Calculated properties

* orthorhombic Ni5In3 in Cmmm, no. 65, +1.6% biaxial strain parallel to (010): r2SCAN strain normal to the (010) plane -1.893 %
* TaPt2S2Se4 in P3m1, +2% uniaxial strain along [11-20], other dimensions held: r²SCAN+D3(BJ) density of states within about 0.2 eV of the Fermi level 0.262 states/eV per atom, energy relative to the unstrained cell 3.981 meV/atom, uniaxial stress, positive in tension 3.007 GPa
* stannite copper cadmium germanium selenide in I-42m, no. 121: SOGGA volume 22.4 Å³/atom
* cubic HfFePb2O6 in Fm-3m, no. 225: LDA density of states within about 0.2 eV of the Fermi level 0.407 states/eV per atom, spin polarisation near the Fermi level -96.88 %, largest spin moment on one atom 1.629 μB